First-principles data

gaseous SnH2(SiH3) (name: dihydrido(silyl)tin) was studied in ωB97X-D3(BJ), where its Sn–H interatomic distance (central atom to ligand) equals 1.711 Å, its Sn–Si distance equals 2.535 Å, its H–Sn–H interatomic angle equals 108 deg and its ∠H–Sn–Si equals 112 deg.
A Ga atom (bonded to 4 O; 2.46 Å from the defect) at interstitial H (charge +1; as a hydroxyl; nearest metals Ga at 2.5 Å, In at 2.7 Å, In at 2.7 Å, In at 2.8 Å and Zn at 3.1 Å) in amorphous InGaZnO4 of low density (5.53 g/cm³) was studied in HSE06 on r2SCAN geometries (remark: such values missed their lab check; a learned potential made the glass), where its ⁷¹Ga quadrupolar coupling constant C_Q equals 13.8 MHz.
CF3COOH/α-Al2O3(0001) (clean surface) (undissociated, 0.73 molecules/nm²) was studied in r2SCAN+rVV10 (remark: not checked against measurements; at best metastable, as a reacted form is lower in r2SCAN+rVV10; a bond of the surface opens), where its adsorption energy, negative when adsorption is favourable equals -1.46 eV.
Within r2SCAN meta-GGA, a free-standing 1.9 nm thick (100) film of RuSi (space group Pm-3m) (13 atomic layers, both faces Si-terminated, 300 K, current along [010], by projection on atomic spheres) is found to have a ballistic conductance projected onto layer 7 from the top (Si), normalised to the total of 2.5 %.
*SiH3I → *SiH2I + *H on t-WSi2(112) (tetragonal phase, Si-terminated) was studied in rev-vdW-DF2 (remark: not checked against measurements), where its reaction energy for separately adsorbed reactants and products equals -1.17 eV.
Bis(ethylcyclopentadienyl)ruthenium adsorbed on a full inhibitor layer of bis(dimethylamino)dimethylsilane (bound by SiMe2(NMe2)2 → SiC6H17N2* + ½ H2; 1.9 per nm²), less one molecule per cell, on bare Ru(0001) (1.57 nm² cell, gas at 10 Pa) was studied in transition-state theory on optB88-vdW//r2SCAN+rVV10 (remark: not checked against measurements; with estimated vibrations), where its log10 of the equilibrium fractional coverage by the intact molecule at 250 °C, ignoring reactions equals -2.5.
Within transition-state theory on optB88-vdW//r2SCAN+rVV10, the reaction GaCl3 → GaCl2* + Cl* at a full inhibitor layer of butanethiol (bound by BuSH → C4H9S* + ½ H2; 5.9 per nm²), less one molecule per cell, on clean (110) surface of molybdenum (1.54 nm² surface unit cell, gas-phase pressure of 10 Pa) (remark: not checked against measurements; from a constrained structure, not a true saddle; the inhibitors move aside, over an unknown barrier; the top may be a constrained point on the way into the layer; with estimated vibrations) is found to have a decadic logarithm of the reaction probability per incident molecule at 250 °C of 0.0.
Within HSE06 hybrid DFT, an O vacancy with added NH near the interface of amorphous HfO2 on amorphous InGaZn4O7 (0.2 Å into the amorphous HfO2 from interface 1) (remark: one site in one model; the defect moves or rebonds away from this site; a lower structure may be missing; the passivant doesn't stay bonded at the defect; includes a wider rearrangement of the stack; not checked against measurements) is found to have a binding energy with respect to a gas-phase NH radical (positive when bound) for EF at the valence band edge of amorphous InGaZn4O7 of 4.09 eV and a binding energy of NH relative to the free radical (Fermi energy at the centre of the band gap of amorphous InGaZn4O7, positive if favourable) of 1.79 eV.